First-principles data

H loss from MoH(CO)2⁺ to give Mo(CO)2⁺ in the gas phase; ωB97M-V//ωB97X-D3(BJ) (remark: not checked against measurements; a ground state's spin is unsure); dissociation energy at 0 K 2.20 eV
cleavage of the Si–O bond by NH3 in water for the SiF3-OSiH3 cluster model of SiO2, 3 extra explicit H2O, [etchant] = 1 M, associative pathway; ωB97M-V/C-PCM//B3LYP-D4 (remark: this method missed its lab check; the change with temperature is unreliable); log10 of the Eyring rate per bond in s⁻¹ (80 °C, 1 mol/L of etchant) 1.6
gaseous V(O)Me3, name: trimethyloxovanadium; ωB97M-V//ωB97X-D3(BJ) (remark: not checked against measurements; unsure, as CCSD(T) disagrees); anion vertical detachment energy 2.10 eV
wurtzite GaN with compensating vacancies on 4.17% of the cation sites and compensating vacancies on 4.17% of the N sites, stress-free, Ga46N46 cell, uniform polarization reversal through the layered hexagonal structure; r2SCAN+rVV10; volume per cation site (at the transition state) 22.24 Å³; c/a ratio (at the transition state) 1.417; calculated band gap (at the transition state) 0.76 eV
Rh(001)/w-AlN(0001)/Rh(001) capacitor in short circuit, thickness = 8 cation planes, misfit strain applied to the fcc Rh electrodes, abrupt interfaces and a single domain assumed; r2SCAN+rVV10 (remark: not checked against measurements); out-of-plane polarization in the film's middle as a share of the bulk's 100 %
HfN [Fm-3m], Na migration by the vacancy mechanism, on Hf's site, paired with a vacancy of Hf; DFT (r2SCAN) (remark: this method missed its lab check); activation energy of diffusion at a fixed vacancy concentration 4.19 eV
free pair of neutral tungsten and lead atoms, lowest electronic state found, classical scattering, repulsive part of the potential, vs. center-of-mass energy; scalar-relativistic Hartree-Fock (remark: not checked against measurements); momentum-transfer cross section (at 100 eV) 6.16 Å²; momentum-transfer cross section (at 300 eV) 3.96 Å²; momentum-transfer cross section (at 1000 eV) 2.31 Å²; momentum-transfer cross section (at 3000 eV) 1.34 Å²
monoclinic hafnia, fluorine interstitial, total magnetic moment 1 μB for q = 0 and 0 μB for q = -1, metastable configuration at q = -1; HSE06 + one-dimensional multiphonon theory (remark: the host also self-traps holes; from an extrapolated curve; such values missed their lab check badly, and real capture can be far faster); direct multiphonon capture cross-section at 300 K (hole capture at charge -1) 1.2e-14 cm²; direct multiphonon capture cross-section at 150 K (hole capture at charge -1) 2.4e-14 cm²; direct multiphonon capture cross-section at 450 K (hole capture at charge -1) 7.6e-15 cm²; direct multiphonon capture coefficient at 300 K (hole capture at charge -1) 7.9e-08 cm³/s; activation energy of the capture cross-section near 300 K (hole capture at charge -1) -0.03 eV